According to r2SCAN meta-GGA, cubic Sc4Ni3PtSb4 (P-43m) has a VRH shear modulus G of 67.71 GPa, a Young's modulus (Voigt–Reuss–Hill average) of 169.8 GPa, an ω_max(Γ) of the simulation cell of 275.5 cm^-1, a ΔH_mix relative to ScPtSb (F-43m) and ScNiSb (F-43m) of 12.17 meV per atom, a Voigt-Reuss-Hill Poisson ratio ν_VRH of 0.254 and a longitudinal acoustic velocity (polycrystalline average) of 5.276 km s⁻¹.